Calculated properties

| formula | space group | system | method | remark | result |
|---|---|---|---|---|---|
| wurtzite GaN | P63mc | Fe on Ga's site next to a vacancy of Ga, net spin 2 μB at charge 0 and 3 μB at charge -1 | DFT-HSE06 | the spin is unsure; may be a broken-symmetry spin state; the carrier changes its orbital on the way; such barriers missed their lab check, and real ones can be far lower | Eb (Marcus), electron capture, q = 0 0.90 eV; Marcus barrier height for hole trapping at the defect with charge -1 0.49 eV |
| zinc-blende carborundum | - | Co at the Si position (CoSi), net spin moment: 0 μB for charge +1, 1 μB for charge 0 | DD-r2SCAN | a lower electronic state was found; such barriers missed their lab check, and real ones can be far lower | Eb (Marcus), electron capture, q = +1 0.71 eV; classical hole capture barrier at charge 0 from the configuration coordinate diagram 0.25 eV; Marcus barrier height for hole trapping at the defect with charge 0 0.27 eV |
| monoclinic ZrO2 | P21/c | interstitial Zr, net spin 0 μB at charge +4 and 1 μB at charge +3 | DFT-r2SCAN | such barriers missed their lab check, and real ones can be far lower | Eb (Marcus), electron capture, q = +4 0.45 eV |
| zinc-blende SiGe | F-43m | vacancy–P defect pair (VSi–PGe), ordered alloy, total magnetic moment 2 μB for q = -1 and 1 μB for q = -2 | DD-r2SCAN | the spin is unsure; such barriers missed their lab check, and real ones can be far lower | Eb (Marcus), electron capture, q = -1 0.01 eV; Marcus barrier height for hole trapping at the defect with charge -2 0.83 eV |
| ferroelectric orthorhombic hafnium(IV) oxide | - | N at the O position (NO), O site, CN = 3 (Hf), d_avg = 2.10 Å, M = 0 μB (q = +1), 1 μB (q = 0) | DFT-HSE06 | a lower electronic state was found; the carrier changes its orbital on the way; one vibration describes it poorly; such barriers missed their lab check, and real ones can be far lower | Eb (Marcus), electron capture, q = +1 0.10 eV; classical hole capture barrier at charge 0 from the configuration coordinate diagram 0.07 eV; Marcus barrier height for hole trapping at the defect with charge 0 0.15 eV |
| diamond cubic elemental silicon | Fd-3m | Te–Te defect pair (TeSi–TeSi), net spin moment: 0 μB for charge +2, 1 μB for charge +1 | DFT-HSE06 | it has rearranged away from the named sites; such barriers missed their lab check, and real ones can be far lower | Eb (Marcus), electron capture, q = +2 0.61 eV |
| beta-Si3N4 | P63/m | O on N's site next to interstitial H, on the N site with 3 Si neighbours at a mean 1.73 Å, net spin 1 μB at charge -1 and 0 μB at charge -2, in a metastable form at charge -2 | DFT-r2SCAN | one charge is never the lowest (negative U); the pair isn't bound at some charges; from an extrapolated curve; such barriers missed their lab check, and real ones can be far lower | Eb (Marcus), electron capture, q = -1 0.34 eV; classical hole capture barrier at charge -2 from the configuration coordinate diagram 1.40 eV; Marcus barrier height for hole trapping at the defect with charge -2 1.24 eV |
| beta-gallium sesquioxide | C2/m | H–Li defect pair (H_{i}–Li_{Ga}), Ga site, CN = 4 (O), d_avg = 1.84 Å, M = 2 μB (q = +1), 1 μB (q = 0) | DFT-HSE06 | the carrier changes its orbital on the way; such barriers missed their lab check, and real ones can be far lower | Eb (Marcus), electron capture, q = +1 0.81 eV |
| α-quartz SiO2 | P3221 | Zr on Si's site next to a vacancy of Si, net spin 0 μB at charge 0 and 1 μB at charge -1 | HISS | a lower electronic state was found; the carrier changes its orbital on the way; one vibration describes it poorly; such barriers missed their lab check, and real ones can be far lower | Eb (Marcus), electron capture, q = 0 0.13 eV; classical hole capture barrier at charge -1 from the configuration coordinate diagram 0.00 eV; Marcus barrier height for hole trapping at the defect with charge -1 0.10 eV |
| cubic Y2O3 | Ia-3 | Cu on Y's site, on the Y site with 6 O neighbours at a mean 2.28 Å, net spin 2 μB at charge 0 and 1 μB at charge -1, in a metastable form at charge 0 | DD-r2SCAN | the host also self-traps holes; such barriers missed their lab check, and real ones can be far lower | Marcus barrier height for hole trapping at the defect with charge -1 0.09 eV |
| bixbyite diindium trioxide | Ia-3 | vacancy–Sn defect pair (VO–SnIn), In site, CN = 6 (O), d_avg = 2.19 Å, M = 0 μB (q = +3), 1 μB (q = +2) | DFT-r2SCAN | one charge is never the lowest (negative U); the pair isn't bound at some charges; the host also self-traps holes; from an extrapolated curve; such barriers missed their lab check, and real ones can be far lower | Marcus barrier height for hole trapping at the defect with charge +2 0.54 eV |
| wurtzite aluminium nitride | - | vacancy–Zn defect pair (VN–ZnAl), net spin moment: 0 μB for charge 0, 1 μB for charge -1 | DD-r2SCAN | such barriers missed their lab check, and real ones can be far lower | Eb (Marcus), electron capture, q = 0 0.03 eV |
| indium gallium zinc oxide | P2/m | Zn–Sn defect pair (ZnGa–SnGa), ordered-cation model, N↑ − N↓ equivalent to 1 μB at q = +1 and 0 μB at q = 0 | DD-r2SCAN | from an extrapolated curve; such barriers missed their lab check, and real ones can be far lower | Eb (Marcus), electron capture, q = +1 1.00 eV; classical hole capture barrier at charge 0 from the configuration coordinate diagram 0.01 eV; Marcus barrier height for hole trapping at the defect with charge 0 0.02 eV |
| zinc-blende indium monophosphide | F-43m | Rh at the In position (RhIn), net spin moment: 0 μB for charge +2, 1 μB for charge +1 | DFT-HSE06 | such barriers missed their lab check, and real ones can be far lower | Eb (Marcus), electron capture, q = +2 1.38 eV; classical hole capture barrier at charge +1 from the configuration coordinate diagram 0.00 eV; Marcus barrier height for hole trapping at the defect with charge +1 0.00 eV |
| hexagonal La2O3 | P-3m1 | Cr on La's site, net spin 1 μB at charge +2 and 2 μB at charge +1 | DFT-r2SCAN | such barriers missed their lab check, and real ones can be far lower | Eb (Marcus), electron capture, q = +2 1.05 eV |
| zinc-blende gallium monoarsenide | F-43m | vacancy–N defect pair (VAs–NAs), spin state with total moment 1 μB for defect charge 0 and 0 μB for defect charge -1, metastable form of the defect at charge 0 | DD-r2SCAN | one charge is never the lowest (negative U); one vibration describes it poorly; from an extrapolated curve; such barriers missed their lab check, and real ones can be far lower | Eb (Marcus), electron capture, q = 0 0.00 eV; classical hole capture barrier at charge -1 from the configuration coordinate diagram 0.05 eV; Marcus barrier height for hole trapping at the defect with charge -1 0.01 eV |
| carbon | Fd-3m | Se substitutional (SeC), net spin moment: 0 μB for charge +2, 1 μB for charge +1 | DFT-r2SCAN | the carrier changes its orbital on the way; such barriers missed their lab check, and real ones can be far lower | Eb (Marcus), electron capture, q = +2 1.00 eV; classical hole capture barrier at charge +1 from the configuration coordinate diagram 2.25 eV; Marcus barrier height for hole trapping at the defect with charge +1 1.39 eV |
| hafnium zirconate | Pc | Ag at the Hf position (AgHf), net spin moment: 1 μB for charge -2, 0 μB for charge -3 | HISS | the host also self-traps holes; such barriers missed their lab check, and real ones can be far lower | Marcus barrier height for hole trapping at the defect with charge -3 0.94 eV |
| cubic boron monoarsenide | - | Ni at the B position (NiB), net spin moment: 2 μB for charge -1, 1 μB for charge -2 | DFT-HSE06 | the carrier changes its orbital on the way; such barriers missed their lab check, and real ones can be far lower | Eb (Marcus), electron capture, q = -1 0.01 eV |
| zinc-blende ZnS | - | S on the Zn site (SZn), net spin moment: 0 μB for charge +2, 1 μB for charge +1 | HISS | the spin is unsure; a lower electronic state was found; such barriers missed their lab check, and real ones can be far lower | Eb (Marcus), electron capture, q = +2 1.00 eV; classical hole capture barrier at charge +1 from the configuration coordinate diagram 0.09 eV; Marcus barrier height for hole trapping at the defect with charge +1 0.08 eV |
| magnesium monoxide | Fm-3m | Cd at the Mg position (CdMg), net spin moment: 1 μB for charge +1, 0 μB for charge 0 | DFT-HSE06 | from an extrapolated curve; such barriers missed their lab check, and real ones can be far lower | Marcus barrier height for hole trapping at the defect with charge 0 0.09 eV |
| diamond-cubic Ge | Fd-3m | P on Ge's site next to a vacancy of Ge, net spin 1 μB at charge 0 and 0 μB at charge -1 | DD-r2SCAN | the spin is unsure; depends on the cell's size; such barriers missed their lab check, and real ones can be far lower | Eb (Marcus), electron capture, q = 0 0.66 eV; Marcus barrier height for hole trapping at the defect with charge -1 0.02 eV |
| rutile (titanium(IV) oxide) | - | Mn at the Ti position (MnTi), net spin moment: 4 μB for charge -1, 5 μB for charge -2 | DFT-HSE06 | the carrier changes its orbital on the way; depends on the cell's size; such barriers missed their lab check, and real ones can be far lower | Eb (Marcus), electron capture, q = -1 0.01 eV |
| zincite (zinc oxide) | - | substitutional Tc impurity at the Zn site, total magnetic moment 2 μB for q = +3 and 1 μB for q = +2 | DFT-HSE06 | the spin is unsure; such barriers missed their lab check, and real ones can be far lower | Eb (Marcus), electron capture, q = +3 0.04 eV; classical hole capture barrier at charge +2 from the configuration coordinate diagram 0.08 eV; Marcus barrier height for hole trapping at the defect with charge +2 0.06 eV |
| rutile tin(IV) oxide | - | C at the O position (CO), spin state with total moment 1 μB for defect charge +5 and 0 μB for defect charge +4, metastable form of the defect at charge +4 | HISS | it has rearranged away from the named sites; one charge is never the lowest (negative U); the same atoms are lower as another defect; an unsure charge correction; such barriers missed their lab check, and real ones can be far lower | Eb (Marcus), electron capture, q = +5 0.21 eV; classical hole capture barrier at charge +4 from the configuration coordinate diagram 0.14 eV; Marcus barrier height for hole trapping at the defect with charge +4 0.25 eV |
| α-aluminum(III) oxide | - | Pt at the Al position (PtAl), net spin moment: 0 μB for charge +1, 1 μB for charge 0 | HISS | such barriers missed their lab check, and real ones can be far lower | Eb (Marcus), electron capture, q = +1 1.32 eV; classical hole capture barrier at charge 0 from the configuration coordinate diagram 1.51 eV; Marcus barrier height for hole trapping at the defect with charge 0 1.15 eV |